First-principles data

* H-covered Ru(0001) (θ = 1 ML, fcc sites), surface Ru atom (bonded to 4 H and 9 Ru; 0.1 Å above the adsorbate-free surface's top heavy atom) beside intact adsorbed NH2, coverage 0.99 per nm²: r2SCAN on r2SCAN+rVV10 geometries (remark: at best metastable, as a reacted form is lower; a bond of the surface opens) Bader charge of Ru (ground state) 0.18 e, Bader charge of Ru (with the core hole, counting its charge) -0.17 e